{"compound": "CoMn3", "space_group": "#123", "system": "point defect Ni_{Co}, 1 out of 8", "method": "PBEsol", "remark": "doubtful", "ΔE_sub [eV]": 0.3}